Simulation summary

r²SCAN run on KHf2(PO4)3 (space group R-3c), evaluated at temperature T = 300 K finished: heat capacity weighted anharmonic linewidth percent of frequency = 4.1
r²SCAN run on K2Be(C2O4)2 (space group Pnma), at 300 K finished: heat capacity weighted anharmonic linewidth percent of frequency = 3.6
r²SCAN run on monoclinic libethenite (Cu2(PO4)(OH)), evaluated at temperature T = 300 K finished: heat capacity weighted anharmonic linewidth percent of frequency = 4.6
r²SCAN run on Na2HPO4·H2O (space group P-1), evaluated at temperature T = 300 K finished: heat capacity weighted anharmonic linewidth percent of frequency = 4.6
r²SCAN run on Li3RhH4 (space group Cmcm), evaluated at temperature T = 300 K finished: heat capacity weighted anharmonic linewidth percent of frequency = 6.9
r2SCAN+U run on NiCoP4O12 (space group C2/c), at 300 K finished: heat capacity weighted anharmonic linewidth percent of frequency = 2.1
r2SCAN+U run on MgMnP4O12 (space group C2/c), evaluated at temperature T = 600 K finished: heat capacity weighted anharmonic linewidth percent of frequency = 5.6
r2SCAN+U run on Ni2O(SO4) (space group C2/m), evaluated at temperature T = 300 K finished: heat capacity weighted anharmonic linewidth percent of frequency = 4.9